formula & theory & smallest bond length between C of the adsorbate and Ir of the surface [angstrom] & d$_{max}$(C-C) within the adsorbate [angstrom] \\
\hline
cyclo[C(CHC)CHCHCHCH] adsorbed on Ir(111) & rev-vdW-DF2 & 1.99 & 1.50 \\